Simulation summary

When the etch step (*O)SiF3 + HCl(g) + NH3(g) → *OH + NH3(g) + SiClF3(g) (HCl breaking the last Si-O back bond, with NH3 as the proton's relay; once the site has reacted with 2 HF) on a-SiO2 (4.1 OH/nm²) (at the Si that starts bonded to F at 1.56, F at 1.57, F at 1.57 and O at 1.60 Å, whose 1.60 Å bond breaks, 1.45 nm² cell) is calculated with r2SCAN+rVV10 (remark: one patch of a glass that a learned potential made; one site of one small amorphous model; the saddle covers only a later part of the step; the surface is metastable, as it has a lower form; charges from the smooth valence density), the Bader charge on the reacting Si in the TS is 3.21 e, the Bader charge on the reacting O in the TS is -1.50 e, the Bader charge on the reacting Cl in the TS is -0.75 e and the Bader charge on the reacting N in the TS is -1.28 e.